At the MS1 level, ordered CaS0.8Se0.2(100) (C2/m, No. 12) (11.6 Å thick layer) shows an ionization potential (IP) of 3.80 eV.

At the GGA-PBEsol level, Ti4C2AsP(11-20) (P-6m2, No. 187) (4.7 Å thick layer) shows a calculated band gap Eg of 0.00 eV.

At the LDA level, dizirconium carbide(11-20) (R-3m, No. 166) (8.3 Å thick layer) shows a vacuum work function of 3.31 eV.

According to r2SCAN+D3(BJ), Sc substituting for Y in YCuSe2 (P2_1/c, No. 14) (1/8 substitution) has a calculated largest eigenvalue gap in the neighborhood of the Fermi level of 1.164 eV and a calculated energy gap between occupied and unoccupied states of 1.164 eV.

According to GGA-PBEsol, Ti4IrCo(101) (P4/mmm, No. 123) (11.5 Å thick layer) (remark: doubtful: the cell isn't fully relaxed) has a near-Fermi-level density of states (DOS, window half-width ≈ 0.2 eV) of 0.904 states/eV per atom and a largest atomic spin magnetic moment of 0.000 μB.

At the GGA-PBEsol level, Ta substituting for W in W2ReO9 (Cmmm, No. 65) (1/4 substitution) shows a ΔE_sub of -1.68 eV.

According to r2SCAN+rVV10, a neutral As vacancy in KNa2Au3As2 (R-3m, No. 166) (32-atom cell, chemical potentials of the pure elements) has an E_form of 2.14 eV.

According to r²SCAN, the (11-20) surface of InBiSe2 (R3m) (6.3 Å film) has an ionization potential (IP) of 4.65 eV.

At the r²SCAN level, Fe5Ir4(100) (I4/mmm, No. 139) (7.8 Å thick layer) shows a net spin moment of 1.92 μB per atom.

According to r²SCAN, I substituting for Se in ScAsSe (Pnma, No. 62) (1/8 substitution) has an a of 7.016 Å, a unit cell dimension b of 3.757 Å, a unit-cell parameter c of 9.258 Å, a ⟨d⟩ from the doped site to its 7 NNs of 3.091 Å and a ΔV_atom/V_atom of 2.732 %.

At the GGA-PBEsol level, MgHfNiZn(110) (F-43m, No. 216) (11.1 Å thick layer) shows a calculated band gap Eg of 0.00 eV.

At the mTASK level, TeSeO4 (Pmc2_1, No. 26) shows a 50th-percentile optical transition energy of 8.260 eV.

At the r2SCAN+SOC level, Sc3Sb2Te (P6_3/mmc, No. 194) shows a near-Fermi-level density of states (DOS, window half-width ≈ 0.4 eV) of 0.419 states/eV per atom.

At the LDA level, PtSbSe (Pmn21) (remark: doubtful: the average over energy may be far from the value at the Fermi level itself, and can even change the other way) shows a near-Fermi-level density of states (DOS, window half-width ≈ 0.4 eV) of 0.436 states/eV per atom.

At the LDA level, a neutral H interstitial in Ga3BNAs3 (P1) (32-atom cell, from the pure elements) (remark: doubtful: it includes the strain energy of another functional's geometry) shows an E_form of -0.59 eV.

At the GGA-PBEsol level, Mn4FePtNi4 (P4mm, No. 99) shows a near-Fermi-level density of states (DOS, window half-width ≈ 0.2 eV) of 0.898 states/eV per atom, a spin polarisation near the Fermi level of -22.64 % and a largest atomic spin magnetic moment of 3.440 μB.

According to GGA-PBEsol, Y on a lattice site in alpha-protactinium metal (1/32 substitution) has a near-Fermi-level density of states (DOS, window half-width ≈ 0.4 eV) of 2.306 states/eV per atom.

According to HSE06, Au5Zn2Al2(010) (C2/m, No. 12) (6.5 Å thick layer) has a near-Fermi-level density of states (DOS, window half-width ≈ 0.2 eV) of 0.277 states/eV per atom.

At the HSE06 level, Cs2SnCl4I2 (I4/mmm, No. 139) shows an atomic volume of 38.3 Å³ per atom.

According to optB88-vdW, the (100) surface of LaIr2Al2 (P4/nmm) (8.5 Å film) (remark: doubtful: it includes the strain energy of another functional's geometry) has a surface energy σ of 1.65 J m⁻².

According to BEEF-vdW, Mg6Cd15Sb2Te19 (Cm) (close pair) (remark: doubtful: it includes the strain energy of another functional's geometry) has a defect–defect interaction energy (negative if attractive) of -0.329 eV.

At the GGA-PBEsol level, a neutral Ge vacancy (site 1 of 6) in Ge6SiC (R3m) (32-atom cell) shows a near-Fermi-level density of states (DOS, window half-width ≈ 0.4 eV) of 0.260 states/eV per atom.

At the LDA level, a neutral Ni vacancy (4-fold site) in AgNi5Te8 (I-4m2) (28-atom cell) shows a near-Fermi-level density of states (DOS, window half-width ≈ 0.4 eV) of 0.612 states/eV per atom.

According to r²SCAN, a neutral Se-on-Te antisite (site 2 of 3) in HgZn5Se3Te3 (Cm) (36-atom cell) has an average displacement of first-nearest-neighbor atoms away from the defect site of -0.132 Å and a largest displacement of a host atom of 0.143 Å.